Calculated properties

At the r2SCAN+U level, PbV6O11 [Cc] shows an elastic constant (C46) of 5.8 GPa.